| compound | symmetry | system | functional | remark | result |
|---|---|---|---|---|---|
| RuTi | Pm-3m | Rh migration by the vacancy mechanism, starting from Rh on Ti's site and a vacancy of Ti, whose lowest pair has Rh moved to Ru's site | r²SCAN | not checked against measurements; an upper bound; activation energies built on it missed their lab check | barrier to long-range 3D migration 2.59 eV; energy of the highest solute–vacancy exchange transition state above the lowest-energy solute–vacancy pair 1.21 eV |
| H interstitial in 3:1:2 (In:Al:Zn) amorphous In-Al-Zn oxide | - | charge -1, H coordinated by In at 1.75 Å and Zn at 2.07 Å, nearest-neighbour O of H at 2.39 Å | r²SCAN | a learned potential made the glass; this method's wavenumbers just missed their lab check | highest-frequency H vibrational mode (harmonic) 1711 cm^-1; q$_{Bader}$(H) -0.36 e |
| pseudomorphic Al0.25Ga0.75N on GaN(0001) | - | N atom (bonded to 1 Al at 1.87 Å and 3 Ga at 1.93 to 1.99 Å; 3.3 Å from the defect's centre; 1.1 Å into the Al0.25Ga0.75N from the interface at the Ga face (0001) of GaN) at an N vacancy (charge -1; 1.6 Å into the GaN from the interface at the Ga face (0001) of GaN) in a stack | r2SCAN ΔSCF on HSE06 geometries | atoms' shifts narrowly missed their lab check; one small model of the interface; the alloy is an ordered stand-in; includes this model's interface dipole | N 1s binding energy shift referenced to the average in the interior of defect-free GaN -0.71 eV |
| the gas-phase protolysis AlH(CH3)2 + HN(CH3)2 → AlH(N(CH3)2)(CH3) + CH4 | - | - | PBE0-D3(BJ)//ωB97X-D3(BJ) | the same calculation in ωB97M-V missed its lab check on activation energies | ΔH‡ (298 K, singlet path, vs. separated reactants) -5.1 kJ/mol |
| cubic AlN (110) slab model (rock salt, Fm-3m, 10 cation layers, no substrate) | - | 2×2 supercell, 5 H$_2$O adsorbed on each surface per 46 Å² cell | one-shot HSE06 on r2SCAN+rVV10 orbitals and geometries | not checked against measurements; some molecules are loosely bound and turn easily; sensitive to the arrangement of H; the k-mesh can miss a band edge | EA (bulk band edge, mean of both faces) -2.49 eV |
| fluorinated anatase TiO$_2$ (101), terminal F density 5.2 nm⁻², bridging F density 5.2 nm⁻² | - | surface Ti atom (bonded to F and 4 O, and to O of the adsorbate; 1.8 Å below the adsorbate-free surface's top heavy atom) beside reacted MoO2Cl2 (turned into Cl2FMoO2 (with F from the slab, on F and Ti)), θ = 0.86 nm⁻² | PBEsol ΔSCF on r2SCAN+rVV10 geometries | its lab check passed, but had no case like this; its calibration, in a metal, may not carry over; other products may be lower; less sure, as electrons probably drifted into a level that the hole pulls down; functionals disagree widely; less sure for a transition metal in a compound | Ti 2p3/2 BE (vs. E$_{vac}$ of the adsorbate-free surface, one-point calibration to experiment) 464.84 eV |
| m-hafnium oxide | - | Zr replacing Hf next to interstitial N ($\mathrm{Zr_{Hf}}$–$\mathrm{N_{i}}$), charge 0, spin 1/2, about C1 symmetry, nucleus: N with 1 O at 1.38 Å, 2 Hf at 2.18 to 2.21 Å and 1 Zr at 2.73 Å, part of the defect and with the most spin | r2SCAN on HSE06 geometries | this charge is never the stable one; in a test radical the isotropic part was over 25% off the all-electron value | isotropic part of the nitrogen-14 hyperfine tensor 45.3 MHz; ¹⁴N anisotropic hyperfine constant b (A∥ = a + 2b) 37.5 MHz |
| amorphous indium gallium zinc oxide with an atomic ratio of In:Ga:Zn = 2:1:3 | - | O atom (neighbours Ga at 1.95 Å (which has 5 O), Zn at 2.11 Å (3 O), In at 2.34 Å (5 O), In at 2.36 Å (6 O), In at 2.46 Å (5 O); 2.1 Å from the defect) at an O vacancy (charge 0; the missing O was bonded to 2 In and 1 Zn; nearest metals Zn at 1.3 Å, In at 2.1 Å, In at 2.2 Å, Ga at 2.9 Å and Ga at 3.0 Å) | HSE06 ΔSCF on r2SCAN geometries | not checked against measurements; a learned potential made the glass | O 1s XPS binding energy shift vs. the mean over O atoms in the defect-free film 0.13 eV |
| polar orthorhombic Hf$_{0.5}$Zr$_{0.5}$O$_2$ (space group Pca2_1) with 6.25% of the cations replaced by Mg and 12.5% by Ta | - | zero stress, one Hf$_{13}$Zr$_{13}$Ta$_4$Mg$_2$O$_{64}$ special quasirandom structure (SQS) | r2SCAN+rVV10 | - | Born effective charge Z* of Ta (average) 6.18 e; Born effective charge Z* of Hf (average) 5.26 e; Born effective charge Z* of Zr (average) 5.33 e; Born effective charge Z* of Mg (average) 2.39 e; Born effective charge Z* of O (average) -2.61 e |
| magnesium oxide (MgO) | - | O vacancy ($\mathrm{V_{O}}$), total spin moment of 0 μB in the +2 charge state and 1 μB in the +1 charge state | HISS | such values missed their lab check | emission linewidth at 0 K for electron capture by the +2 charge state 0.72 eV; free-to-bound emission linewidth at 0 K (hole capture in charge state +1) 0.71 eV |
| a free-standing (011) film of 8 cation layers cut from polar orthorhombic (Pca21) ZrO2 | - | polar axis c, with 3 × (O replaced by NH) on each face per 38 Å² cell | r2SCAN on r2SCAN+rVV10 geometries | not checked against measurements; includes the effect of the field from its faces' net charge; the bare film is only metastable | energy of reaction of the bare film with NH$_3$ to release H$_2$O, per O replaced by NH (exothermic if negative) 1.000 eV |
| a 6-atom Sn cluster on monolayer h-BN | - | lowest form found, unreacted with the surface | rev-vdW-DF2 | the same calculation in r2SCAN+rVV10 missed its lab check | cluster binding energy per atom vs. separated adatoms on the surface (positive = bound) 2.23 eV; energy to remove one atom from the cluster as an isolated adatom 3.05 eV; binding energy relative to separate adsorbed clusters of 4 and 2 atoms (positive if bound) 3.58 eV; binding energy relative to separate adsorbed clusters of 3 and 3 atoms (positive if bound) 4.25 eV |
| amorphous HfO2 on amorphous SiO2 | - | O atom (bonded to 1 O at 1.44 Å and 2 Hf at 2.14 Å; 2.5 Å from the defect's centre; 1.0 Å into the amorphous HfO2 from the interface) at interstitial O (charge 0; 0.7 Å into the amorphous SiO2 from the interface) in a stack | HSE | one small model of the interface; includes a wider rearrangement of the stack; atoms move off their sites | ground-state intrinsic atomic orbital charge q$_{IAO}$ of O -0.40 e |
| gallium nitride (GaN) | - | Li replacing Ga next to a N vacancy ($\mathrm{Li_{Ga}}$–$\mathrm{V_{N}}$), charge state 0, total spin 1/2, point group approx. Cs | PBEsol on HSE06 geometries | this charge is never the stable one | N↑ − N↓ summed over all Ga atoms 0.59 electrons; N↑ − N↓ summed over all Li atoms 0.05 electrons; N↑ − N↓ summed over all N atoms 0.36 electrons |
| β-Si$_3$N$_4$(0001) with NH$_2$ and NH coverages of 6.0 and 6.0 nm⁻² | - | etch step (*N)2(*NH)SiF + HF(g) + MeOH(g) → (*N)2SiF2···*NH2 + CH3OH(g) (HF adding across the Si-N back bond (to *NH), with MeOH as the proton's relay), cell area 1.50 nm² | r2SCAN+rVV10 | - | energy of the highest occupied state of the initial slab, referenced to vacuum -4.42 eV; slab LUMO energy vs. vacuum before the reaction step -0.56 eV; highest occupied energy level of the slab relative to vacuum after the reaction step and removal of any gaseous product -4.48 eV; lowest unoccupied energy level of the slab relative to vacuum after the reaction step and removal of any gaseous product -0.70 eV |
| solid Mo(C9H14N2)(CO)5 (C9H14N2 has SMILES C=CCN1[C-]=[N+](CC=C)CC1) | - | molecular crystal, sp. gr. P21/c, Z(primitive) = 4, assumed isotypic with the W analogue | r2SCAN-D4//rev-vdW-DF2 | the same calculation in rev-vdW-DF2 missed its lab check on differences between like compounds | sublimation energy excluding zero-point and thermal contributions 120.9 kJ/mol; sublimation enthalpy ΔH$_{sub}$ at 298 K 115.6 kJ/mol; D4 vdW part of the vibrationless sublimation energy 72.0 kJ/mol |